r²SCAN run on ordered Zr0.2Ti0.8Co in P4/mmm, no. 123 finished: ΔEf = -0.37 eV atom⁻¹
r²SCAN run on FeLa6Ge2S14 in P3, no. 143 finished: EFG tensor eigenvalue Vzz for Fe = 15.2 ×10²¹ V/m², EFG asymmetry parameter η at the Fe site = 0.18
r²SCAN run on TbIrGe2 in Immm, 193Ir Mössbauer spectrum finished: Ir isomer shift relative to Ir metal = 0.18 mm/s
r²SCAN+rVV10 run on K3I2Br in Immm, no. 71 finished: computed direct band gap = 4.52 eV, computed Eg^SOC = 4.26 eV
r²SCAN run on IrCa2N2 in I4/mmm, no. 139 finished: Ir-site μ_spin magnitude (incl. SOC) = 0.18 μ_B
r²SCAN run on Ag2SO4 in I-42m finished: K0 = 48 GPa
r²SCAN run on Pt2LaGeSb in P2_1/m, no. 11 finished: average Bader volume of La = 21.9 Å^3, average Bader volume of Pt = 23.1 Å^3, average Bader volume of Ge = 16.1 Å^3, average Bader volume of Sb = 21.4 Å^3
r²SCAN+rVV10 run on AgBa2Sb in Amm2, no. 38 finished: ΔEf = -0.81 eV atom⁻¹
r²SCAN run on PtFe4W in F-43m, no. 216 finished: V/N = 12.7 Å³/atom
r²SCAN run on Zn2NiCa3 in Pnma, no. 62 finished: average Bader volume of Ca = 16.9 Å^3, average Bader volume of Ni = 26.3 Å^3, average Bader volume of Zn = 36.7 Å^3
r²SCAN run on Sn4Au7Ca3 in Imm2, no. 44 finished: shortest Au–Sn distance = 2.68 Å, Au–Au nearest-neighbor distance = 2.87 Å, shortest Ca–Au distance = 3.08 Å
r²SCAN run on AlFeY in Imma, no. 74 finished: Fe–Fe nearest-neighbor distance = 2.69 Å, shortest Fe–Al distance = 2.70 Å, shortest Y–Fe distance = 3.12 Å
HSE06 run on MnNaBrF2 in P2_1/m, no. 11 finished: computed direct band gap = 4.97 eV
r²SCAN run on KNb3O8 in Cmcm finished: ΔEf = -2.85 eV atom⁻¹
r²SCAN+U run on Na3Mn2PuO6 in C2/m finished: mean Bader charge on sodium atoms = 0.87 e, mean Bader charge on manganese atoms = 1.48 e, mean Bader charge on plutonium atoms = 2.50 e, mean Bader charge on oxygen atoms = -1.34 e
r²SCAN run on Y4AgSe2S in P2/m finished: shortest Y–S distance = 2.82 Å, shortest Ag–Y distance = 2.87 Å, shortest Y–Se distance = 2.88 Å
r²SCAN run on AlIn2F6 in C2/m, no. 12 finished: K0 = 60 GPa
r²SCAN run on PuCdF6 in Fm-3m, no. 225 finished: m*_DOS (electrons) = 10 mₑ, 300 K effective density of conduction-band states NC = 8e+20 cm⁻³, energy separation to the next conduction band of the same spin = 0.02 eV, hole DOS effective mass = 37 mₑ, valence band effective density of states Nv at 300 K = 5.6e+21 cm⁻³, VB1–VB2 splitting in the spin channel of the VBM = 0.55 eV
r²SCAN run on Nb7V in I4/mmm finished: magnetic moment = 0.00 μB per atom
r²SCAN run on Ga2ZnAuRh4 in P4/mmm, no. 123 finished: average Bader volume of Rh = 15.8 Å^3, average Bader volume of Au = 16.5 Å^3, average Bader volume of Zn = 10.3 Å^3, average Bader volume of Ga = 11.3 Å^3
r²SCAN run on Sn2CoSc8 in Immm, no. 71 finished: average Bader volume of Sc = 15.2 Å^3, average Bader volume of Co = 36.0 Å^3, average Bader volume of Sn = 42.1 Å^3
r²SCAN run on Zn5Cu2Sc in Immm, no. 71 finished: interband contribution to ε2 at 0.5 eV = 54, interband contribution to ε2 at 0.75 eV = 43, interband contribution to ε2 at 1 eV = 37, interband contribution to ε2 at 1.25 eV = 32, interband contribution to ε2 at 1.5 eV = 23, interband contribution to ε2 at 2 eV = 20
r²SCAN run on Zr4CoBi2 in I4/mcm finished: EFG tensor eigenvalue Vzz for Zr = 5.29 ×10²¹ V/m², EFG asymmetry parameter η at the Zr site = 0.10, unsigned quadrupole coupling constant (QCC) of Zr = 22.5 MHz, highest zero-field quadrupole resonance frequency of the Zr nuclei = 6.73 MHz, EFG tensor eigenvalue Vzz for Co = 4.24 ×10²¹ V/m², EFG asymmetry parameter η at the Co site = 0.00
r²SCAN run on Ba2PdAu3Ga4 in P-4m2 finished: shortest Au–Ga distance = 2.60 Å, shortest Pd–Ga distance = 2.60 Å, shortest Ba–Pd distance = 3.48 Å